| formula | case | method | remark | Sr 3d5/2 binding energy shift relative to the substrate peak [eV] |
|---|---|---|---|---|
| hydroxylated tetragonal SrTiO3(001), SrO-ended, with 3.3 OH that bridge two Sr and 3.3 lattice OH per nm² | surface Sr atom (bonded to 8 O; 1.6 Å below the surface's top heavy atom; one of 8 alike) | PBEsol ΔSCF on r²SCAN+rVV10 geometries | its lab check passed, but had no case like this; the real surface's full reconstruction is left out; the surface is metastable, as it has a lower form | 0.60 |